Computed values

* C<sub>14</sub>H<sub>16</sub>N<sub>2</sub>NiO<sub>6</sub> (P2<sub>1</sub>/c): r²SCAN+rVV10 absolute difference between majority- and minority-spin VBM energies 0.50 eV, energy of the other spin channel's band edge above the conduction band minimum 0.01 eV